DFT results

r2SCAN meta-GGA predicts that C on O's site next to Y on Zr's site in HfZrO4 in Pc (an ordered alloy, in its lowest form at each charge) (remark: its two charges lie on unlike sites or axes; not checked against measurements) has a double donor level (+1/+2) above E_v of 2.21 eV, a linear pressure coefficient of ε(+2/+1) − E_VBM of -15 meV/GPa and a rate of change with pressure of E_C − E_T for the (+2/+1) level of 28 meV/GPa.
PBEsol on r2SCAN geometries predicts that one impact of a neutral 5 eV F atom on dimerized Si(100) (2×1) with a single F chemisorbed on every dimer atom (0° incidence (along the normal), aimed 0.1 Å from the top Si atom, passing an F 1.5 Å above the top at 0.59 Å and an Si at the top at 0.10 Å, slab temperature 0 K) (remark: not checked against measurements; one trajectory, not a mean) has a residual energy change of the relaxed slab with the F and everything it emitted, at rest, versus the pristine slab and the isolated projectile of -4.03 eV.
LAK with a full core hole on r2SCAN geometries predicts that an O atom (neighbours Ga at 1.90 Å (which has 4 O), Zn at 1.99 Å (5 O), Ga at 2.00 Å (3 O); 2.53 Å from the defect) at an O vacancy (charge 0; the missing O was bonded to 3 Ga; nearest metals Ga at 2.2 Å, Ga at 2.3 Å, Ga at 2.3 Å, Zn at 2.8 Å and Ga at 3.1 Å) in a-InGaZnO (In:Ga:Zn = 1:4:1) (1 eV smearing, energy calibration from the experimental ZnO peak position) (remark: such values missed their lab check; a learned potential made the glass; includes a lasting rearrangement of the glass) has an O K-edge onset energy (σ = 0.25 Mb) of 531.59 eV, an intensity-weighted mean energy of the O K-edge absorption (528–548 eV) of 538.38 eV, an energy of the 1st of 3 peaks in the oxygen K-edge X-ray absorption spectrum of 533.2 eV, an O K-edge absorption peak energy (2nd of 3 peaks) of 535.4 eV and an energy of the 3rd of 3 absorption maxima at the oxygen K edge of 539.0 eV.
harmonic transition-state theory on rev-vdW-DF2 gives the reaction N2O* → NO* + N* on Rh(111) precovered with 9.9 CO per nm² (1.01 nm² cell) (remark: this method missed its lab check on clean surfaces' barriers; the barrier may be too high, as the path starts above the reactants' lowest state; the barrier may be too low, as DFT didn't follow the whole path; an earlier saddle may be higher) a decadic logarithm of the forward rate coefficient in s⁻¹ at 200 °C of 4.5, a decadic logarithm of the forward rate coefficient in s⁻¹ at 300 °C of 5.8, a decadic logarithm of the forward rate coefficient in s⁻¹ at 400 °C of 6.8, a log10 of the backward rate constant in site⁻¹ s⁻¹ at 300 °C and unit coverages of 1.1 and a log10 of the reactive sticking probability at 300 °C, assuming no blocking by the layer of -5.4.